Calculated properties

Cs4CrGeBr12 in R-3m, rhombohedral, under uniaxial strain of +3% in the [0001] direction; DFT (PBEsol); net magnetic moment 0.12 μB/atom
ordered GaInTe2.5Se0.5 in P1, triclinic; AM05 (remark: doubtful: it includes the strain energy of another functional's geometry); formation energy -0.33 eV/atom
ordered W0.75Mo0.25O3 in I4mm, tetragonal, biaxially strained by -1% in the (110) plane; r2SCAN meta-GGA (remark: doubtful); hole mass (harmonic mean over directions) 1.609 m_e
CeLi2In in Fm-3m; DFT (PBEsol); net magnetic moment 0.22 μB/atom
C16H12Te2 in P21/c; DFT-LDA; hole mass (harmonic mean over directions) 3.545 m_e
Cu2TiTe3 in P21/m; PET-OMat-S (machine-learned potential) (remark: doubtful: it includes the strain energy of another functional's geometry); formation energy -0.41 eV/atom
RuAs4 in C2221; HSE06 hybrid DFT; computed smallest direct gap 1.324 eV
TiSn2PtS8 in Cm, monoclinic; r2SCAN+rVV10 (remark: doubtful: the gap is so narrow that the bands may be crossed or inverted); computed band gap 0.10 eV
PbGeAs2O8 in C2/m, on the lattice of BaGeAs2O8; HSE06 hybrid DFT; computed smallest direct gap 4.946 eV
Fe2Ru9Au in P4/mmm, tetragonal; DFT (PBEsol); net magnetic moment 0.08 μB/atom
CH4N2Se in Pmc2_1, orthorhombic; HSE06+D3; lattice constant a 8.745 Å; lattice constant b 5.698 Å; density 2.127 g/cm³; mean distance to the nearest neighbour 1.160 Å; shortest distance from H to its first shell of neighbours 1.012 Å; longest distance from H to its first shell of neighbours 1.017 Å
Pb3Cl2Br4 in P-3m1, on the lattice of Sn3Cl2Br4; r2SCAN+rVV10; onset of strong absorption (10 per μm) 4.014 eV; reflectance at 589 nm 16.23 %; refractive index at 589 nm 2.349; extinction coefficient at 589 nm 0.000; refractive index at 193 nm 1.539; extinction coefficient at 193 nm 2.181
LiNGeO in R-3, rhombohedral; mBJ; hole mass (harmonic mean over directions) 1.637 m_e
Cd2Be5S7 in R3m; r2SCAN meta-GGA; computed smallest direct gap 2.000 eV
Hf3ZrP4O2 in Amm2; MACE-MPA-0 (machine-learned potential) (remark: without LO-TO splitting); highest zone-center phonon frequency 673 cm-1
In2Ti2O7 in C2/m, monoclinic; vdW-DF; lowest optical phonon at the zone centre (negative if imaginary) 104.2 cm⁻¹